Within r2SCAN, interstitial Ar in MgO [Fm-3m] is found to have a QTAIM charge of the Ar atom with the defect in the 0 charge state of -0.18 e.

Within r2SCAN+rVV10, interstitial argon in zinc-blende indium monophosphide is found to have a QTAIM charge of the Ar atom with the defect in the 0 charge state of -0.14 e.